DFT results

compound	space group	system	functional	remark	result
gaseous HfCl(NH2)3	-	name: triamidochlorohafnium	ωB97X-D3(BJ)	-	Hirshfeld charge on the Hf atom 0.75 e; Hirshfeld charge on the Cl atom -0.26 e; Hirshfeld charge on each amido ligand -0.16 e
amorphous SiO2 with 4.1 OH per 100 Å² of surface	-	reaction O-H* + MoOCl4 → O-MoCl4(OH)*, cell footprint 1.45 nm², gas pressure set to 10 Pa	transition-state theory on r2SCAN+rVV10	this method missed its lab check on sticking probabilities; one patch of a glass that a learned potential made; the product can fall back, so it assumes a further step that takes 1 s; the product is barely a minimum; the slab has a lower form; with estimated vibrations	log10 of the net rate per site in s⁻¹, ignoring competing reactions (150 °C) -11.7; log10 of the net rate per site in s⁻¹, ignoring competing reactions (250 °C) -12.2; log10 of the net rate per site in s⁻¹, ignoring competing reactions (350 °C) -12.5; log10 of the net rate per site in s⁻¹, ignoring competing reactions (450 °C) -12.8
TiF3 adsorbed on Al-terminated Al3Ti(110)	-	-	detailed balance with unit sticking on optB88-vdW//rev-vdW-DF2	the same calculation in rev-vdW-DF2 missed its lab check on binding energies	log10 of the desorption rate constant in s⁻¹ (200 °C) -8.2; log10 of the desorption rate constant in s⁻¹ (300 °C) -3.6; log10 of the desorption rate constant in s⁻¹ (400 °C) -0.4
(2×2)-O_hcp/Ru(0001) at θ_O = 0.25	-	surface O atom (bonded to 3 Ru, and to Al of the adsorbate; 0.1 Å above the adsorbate-free surface's top heavy atom) beside intact adsorbed AlCl3, θ = 0.99 nm⁻²	RPBE ΔSCF on r2SCAN+rVV10 geometries	its lab check passed, but had no case like this	core-level O 1s binding energy (from the Fermi level, calibrated to one measured line) 530.81 eV
the gas-phase dissociative ionization e⁻ + MoO(OMe) → MoO + OCH3⁺ (rearranged) + 2 e⁻	-	-	r2SCAN-D4//ωB97X-D3(BJ)	not checked against measurements	thermochemical threshold energy at 0 K 11.80 eV
free-standing (01-11) film of 6 cation layers cut from hexagonal (P-3m1) La2O3	-	indexed on a 3.9 × 3.9 × 6.1 Å cell, 2×1 cell, with 1 × (O replaced by 2 F) on each face per 55 Å² cell	r2SCAN+rVV10	not checked against measurements	mean bond length of O bound to 4 cations (at the surface) 2.44 Å; mean Bader charge of O bound to 4 cations (at the surface) -1.37 e
θ-Al2O3	C2/m	V(O) center, charge +1, spin 1/2, on the O site with 3 Al at a mean 1.83 Å, about Cs symmetry, nucleus: O with 3 Al at 1.74 to 1.89 Å, 1.74 Å from the atom with the most spin, mean of 2 alike	DD-PBE0 on HSE06 geometries	this charge is never the stable one	isotropic ¹⁷O hyperfine coupling a -29.1 MHz; axial ¹⁷O hyperfine coupling b (A∥ = a + 2b) -6.06 MHz; quadrupole coupling eQVzz/h of ¹⁷O 4.02 MHz; net spin on the atom (in its Voronoi cell) 0.038 electrons
gas-phase ion-pair formation e⁻ + TaEtCl2 → TaEtCl⁺ (rearranged) + Cl⁻ + e⁻	-	-	B2GP-PLYP-D3(BJ)//ωB97X-D3(BJ)	not checked against measurements; a ground state's spin is unsure	thermochemical threshold energy at 0 K 8.18 eV
TiSi	Pnma	V(Si) center	PBEsol	the same calculation in r2SCAN missed its lab check on diffusion in compounds	effective formation energy (stoichiometric crystal at 300 °C) 2.38 eV
e + CBr2 → Br + CBr+ + 2e (dissociative ionization, gas phase)	-	-	B2GP-PLYP-D3(BJ)//ωB97X-D3(BJ)	this method's mean absolute error is over its lab check's limit	thermochemical threshold energy at 0 K 11.34 eV
polar orthorhombic (Pca21) Hf0.5Zr0.5O2 with Co on 6.25% of the cation sites and compensating vacancies on 3.12% of the O sites	-	stress-free, one quasi-random Hf15Zr15Co2O62 cell	r2SCAN+rVV10	not checked against measurements	mean optical permittivity 4.87
Al-doped anatase TiO2 with 2 Al substituting for Ti and 1 oxygen vacancy per 8 formula units	-	single quasirandom supercell with P-1 symmetry at zero stress	r2SCAN+rVV10	not checked against measurements; the anatase cell is partly reconstructed	shortest lattice constant 3.404 Å; middle lattice constant 3.623 Å; longest lattice constant 10.293 Å; volume per formula unit 30.90 Å³; largest displacement from an ideal site 1.28 Å
a-In–Ga–Zn–O with cation ratio In:Ga:Zn = 2:1:1	-	In atom (bonded to 5 O; 3.25 Å from the defect) at interstitial H (charge +1; as a hydroxyl; nearest metals Zn at 2.3 Å, Ga at 2.4 Å, Zn at 2.9 Å, Zn at 3.0 Å and In at 3.0 Å)	r²SCAN	such values missed their lab check, which had only other elements; a learned potential made the glass; the structure isn't a minimum in HSE06	quadrupole coupling C_Q of ¹¹⁵In -368 MHz; field-gradient asymmetry η 0.62
amorphous InGaZnO4	-	O atom (of a hydroxyl; neighbours Ga at 1.88 Å (which has 4 O), Zn at 2.27 Å (5 O); H at 0.983 Å; 0.98 Å from the defect) at interstitial H (charge -1; as a hydroxyl; nearest metals Zn at 2.2 Å, Ga at 2.4 Å, Ga at 2.6 Å, In at 2.7 Å and Ga at 3.1 Å)	HSE06 ΔSCF on r2SCAN geometries	a learned potential made the glass; the structure isn't a minimum in HSE06; metals trap two of the electrons, and in HSE06 such forms are almost never as stable as charge +1; includes a lasting rearrangement of the glass; without the cell's charged background, about 0.2 eV higher per unit of positive charge	core-level O 1s binding-energy shift (relative to its element's mean in the defect-free film) 1.20 eV
clean (100) surface of TiN	-	WF6 adsorbed on a full inhibitor layer of acetic acid (bound by AcOH → C2H3O2* + ½ H2; 5.6 per nm²), A = 1.78 nm² per cell	transition-state theory on rev-vdW-DF2//r2SCAN+rVV10	not checked against measurements; its electronic state is in doubt; the adsorbed precursor is ionized, so this holds only at about one per cell; with estimated vibrations	Arrhenius activation energy of molecular desorption (400 °C) 0.68 eV; log10 of the rate constant of molecular desorption in s⁻¹ (250 °C) 8.9; log10 of the rate constant of molecular desorption in s⁻¹ (400 °C) 10.4; log10 of the rate constant of molecular desorption in s⁻¹ (550 °C) 11.3
a-In–Ga–Zn–O with cation ratio In:Ga:Zn = 5:1:6	-	O atom (bonded to 3 In and 1 Zn; 3.36 Å from the defect) at interstitial H (charge -1; as a hydroxyl; nearest metals In at 2.2 Å, Zn at 2.4 Å, Zn at 2.5 Å, In at 2.5 Å and In at 2.9 Å)	r²SCAN	not checked against measurements; a learned potential made the glass; metals trap two of the electrons, and in HSE06 such forms are almost never as stable as charge +1; includes a lasting rearrangement of the glass; without the cell's charged background, about 0.2 eV higher per unit of positive charge; with the core hole its sign may differ	initial-state O 1s binding-energy shift (relative to its element's mean in the defect-free film) -0.47 eV; initial-state O 1s binding-energy shift (relative to the same atom without the defect) 0.01 eV